Within r2SCAN+rVV10, BaIrZn3 (Imma) is found to have a formation energy from the elements of -0.37 eV per atom.

Ba(O2)2 (P-1) was studied in HSE06, where its formation energy from the elements equals -1.08 eV per atom.

Pb16Ti15GeO48 (I4/mmm) was studied in r2SCANh, where its formation energy from the elements equals -2.46 eV per atom.

K2SnSe3 (No. 2) was studied in HSE06, where its formation energy from the elements equals -0.99 eV per atom.

Within PBEsol, NbB3 (C2/c) is found to have a formation energy from the elements of -0.55 eV per atom.

Within r2SCAN, Pd2Au5Zn (No. 55) is found to have a formation energy from the elements of -0.20 eV per atom.

ordered Mg0.2Cd0.8Te (No. 156) was studied in r2SCAN+rVV10, where its formation energy from the elements equals -0.62 eV per atom.

Within r2SCAN, CeRu2CP (No. 63) is found to have a formation energy from the elements of -0.74 eV per atom.

Zn3Al2S6 (No. 5) was studied in HSE06, where its formation energy from the elements equals -1.08 eV per atom.

Within r2SCAN+rVV10, Sc2TaRu5Si2 (No. 127) is found to have a formation energy from the elements of -0.76 eV per atom.

Mg3Pd3Au2 (Pbam) was studied in r2SCAN, where its formation energy from the elements equals -0.62 eV per atom.

CdZn2O3 (No. 36) was studied in r2SCAN+rVV10, where its formation energy from the elements equals -1.51 eV per atom.

Sc2Co3Ir (No. 194) was studied in r2SCAN, where its formation energy from the elements equals -0.49 eV per atom.

MoCr11Si24 (No. 22) was studied in r2SCANh, where its formation energy from the elements equals -0.16 eV per atom.

La4Ti3O12 (R-3) was studied in r2SCAN, where its formation energy from the elements equals -3.66 eV per atom.

Na3CuCl4 (No. 31) was studied in r2SCAN, where its formation energy from the elements equals -1.62 eV per atom.

Within r2SCAN, Dy2S3 (Pnma) is found to have a formation energy from the elements of -2.40 eV per atom.

CsNd2CuSe4 (No. 63) was studied in r2SCAN, where its formation energy from the elements equals -1.76 eV per atom.

LaIn3 (No. 221) was studied in r2SCAN, where its formation energy from the elements equals -0.59 eV per atom. In the lab, it shows a formation enthalpy of -49.94 kcal/mol, or -0.5414 eV/atom (AuCu3 type, 298 K, DTA).

Sc24In7AlS48 (R3) was studied in r2SCAN, where its formation energy from the elements equals -1.81 eV per atom.

Within r2SCAN+rVV10, indium monosulfide (No. 166) is found to have a formation energy from the elements of -0.69 eV per atom. In the lab, InS (Pnnm) shows a formation enthalpy of -138.1 kJ/mol (298.15 K).

SrCa4O5 (C2/m) was studied in r2SCAN, where its formation energy from the elements equals -3.15 eV per atom.

Sr3Ni7N4 (No. 71) was studied in r2SCAN, where its formation energy from the elements equals -0.38 eV per atom.

TbRu2Ge2 (I4/mmm) was studied in r2SCAN, where its formation energy from the elements equals -0.72 eV per atom.